First-principles data

At the DFT-PBEsol level, the band of the bend of NH bonded to two Hf and Si (the higher in wavenumber of 2 such; one mode per cell) at the reacting site after the step N-H* + SiMe3(NMe2) → N-SiMe3* + HNMe2 on aminated m-HfO2(001) carrying 3.8 μ2-NH2 and 3.8 μ2-OH per nm² (in-plane cell area of 1.1 nm²) (remark: not checked against measurements; the product may have lower forms) shows an infrared intensity per cell for polarization perpendicular to the surface of 31 km/mol.